Computed values

Task: estimate the PBE result for SnCuAg2 [Pmm2] (+1% strain along the [001] axis, no transverse cell relaxation).
Answer: N(E) within ~0.2 eV of E_F 0.278 states/eV per atom

Q: What does PBE give for Nb2SiC [P4/mmm]?
A: The N(E) within ~0.2 eV of E_F is 0.528 states/eV per atom, the avg. Fermi velocity v_F is 5.645 10⁵ m/s, the G_VRH is 110.3 GPa, the aggregate Young's modulus Y (VRH) is 278.8 GPa, the C11 is 343.5 GPa and the C12 is 175.0 GPa.